Sr2LaIr6Si6 [Fmmm] by N12 (remark: doubtful: it includes the strain energy of another functional's geometry) → energy of mixing from SrIr2Si2 and LaIr2Si2 in the I4/mmm structure -2.002 meV/atom